[r²SCAN] La2AgAu4Al3 intermetallic (space group P-4m2): shortest Au–Al bond length = 2.49 angstrom, shortest Ag–Au bond length = 2.70 angstrom, shortest La–Au bond length = 3.38 angstrom
[r2SCAN+U] BaSrNiO4 (barium strontium nickel oxide) (space group I4mm): Ba-5d N(EF) per eV per Ba atom = 0.049, Sr-4d N(EF) per eV per Sr atom = 0.050, Ni-3d N(EF) per eV per Ni atom = 0.11, O-2p N(EF) per eV per O atom = 0.94